At the harmonic transition-state theory on rev-vdW-DF2 level, the reaction Zn(C2H5)(acac)* → Zn(acac)* + C2H5* on Rh(111) (acac: acetylacetonate) (remark: this method missed its lab check on barriers) shows a log10(k1/s⁻¹), forward step, T = 200 °C of 12.6, a log10(k1/s⁻¹), forward step, T = 300 °C of 12.6, a log10(k1/s⁻¹), forward step, T = 400 °C of 12.6, a log10 of the backward rate constant in site⁻¹ s⁻¹ at 300 °C and unit coverages of 10.7 and a base-10 logarithm of the reactive sticking coefficient at 300 °C of 0.0.

At the r2SCAN level, an O atom (bonded to 1 Ga and 2 Zn; 3.40 Å from the defect) at an O vacancy holding one H (charge +1; as H on metal; the missing O was bonded to 1 Ga and 2 Zn; nearest metals Zn at 1.8 Å, Zn at 2.6 Å, Ga at 3.5 Å, Zn at 3.6 Å and Zn at 3.6 Å) in amorphous InGaZnO4 (remark: such values missed their lab check; a learned potential made the glass; includes a lasting rearrangement of the glass) shows a ¹⁷O C_Q of 4.33 MHz and an electric-field-gradient (EFG) asymmetry η of 0.38.